LO phonon: theory against experiment

### rock-salt LiH
| source | value | notes |
|---|---|---|
| GGA-PBE | 1080 cm⁻¹ | calculated |
| LDA | 1099 cm⁻¹ | calculated |
| HSE | 1128 cm⁻¹ | calculated |
| experiment | 1120 cm⁻¹ | NaCl type, infrared reflectivity oscillator fit |
| experiment | 140 meV, or 1130 cm⁻¹ | - |

### InSb-I
| source | value | notes |
|---|---|---|
| HSEsol | 194 cm⁻¹ | calculated |
| HSE | 189 cm⁻¹ | calculated |
| HSE06+D3 | 200 cm⁻¹ | calculated |
| experiment | 197 cm⁻¹ | at liquid helium temperature, oscillatory photoconductivity |

### 3C-SiC (F-43m)
| source | value | notes |
|---|---|---|
| r²SCAN | 976 cm⁻¹ | calculated |
| GGA-PBEsol | 957 cm⁻¹ | calculated |
| GGA-PBE | 944 cm⁻¹ | calculated |
| experiment | 972 cm⁻¹ | cubic |
| experiment | 972.7 cm⁻¹ | 3C, single crystal, 298 K, zero-pressure value of fit to pressure-dependent data, Raman scattering |
| experiment | 974 cm⁻¹ | 3C (zincblende), inelastic X-ray scattering |
| experiment | 970 cm⁻¹ | β |

### rock-salt PbTe (Fm-3m)
| source | value | notes |
|---|---|---|
| GGA-PBE | 107 cm⁻¹ | calculated |
| GGA-PBEsol | 112 cm⁻¹ | calculated |
| r²SCAN | 115 cm⁻¹ | calculated |
| experiment | 114 cm⁻¹ | temperature-independent, neutron scattering and tunneling |
| experiment | 112 cm⁻¹ | - |
| experiment | 110 cm⁻¹ | - |

### B1 PbS
| source | value | notes |
|---|---|---|
| HSE | 227 cm⁻¹ | calculated |
| r²SCAN | 221 cm⁻¹ | calculated |
| PBE0 | 232 cm⁻¹ | calculated |
| experiment | 223 cm⁻¹ | cubic |